Simulation summary

Formula	Symmetry	Theory	Result	lab value
Fe3O4	Imma	PBE+U	maximum local magnetic moment 3.87 μ_B; saturation magnetic polarisation J_s 0.60 T; energy of the lowest non-ferromagnetic order relative to the ferromagnetic state -242 meV per magnetic atom	Fe3O4 (Fd-3m): ordered moment 3.6 μB (single crystal, for Fe, 298 K, B (octahedral) site, possibly 1.2% Ti, room temperature uncertain); Fe3O4 (spinel, Fd-3m): saturation magnetisation 0.6 T (293 K)
ZrPtGa	Pnma	GGA-PBE	shear modulus G 48.9 GPa; Young's modulus 132 GPa	-
BaCdAs	Cmc21	r²SCAN	density 5.99 g cm⁻³; crystal binding energy relative to isolated atoms 2.94 eV atom⁻¹	-
Na2W4O13	P-1	r2SCAN+rVV10	net magnetic moment μ 0.00 μB per atom	-
Li6MoAs3	C2/m	r²SCAN	maximum local magnetic moment 0.85 μ_B; saturation magnetic polarisation J_s 0.00 T; magnitude of the spin polarisation of the Fermi-level density of states 0.0 %	-
LiCrSe2	P63mc	HSE	theoretical electronic band gap 1.45 eV	-
Zn2ThSe4	Cccm	Slack's formula on r2SCAN+rVV10's elastic constants	lattice thermal conductivity at 300 K from the Slack model 3.4 W m-1 K-1	-
Li4Ag2F11	P-1	r²SCAN	formation enthalpy -2.01 eV atom⁻¹	-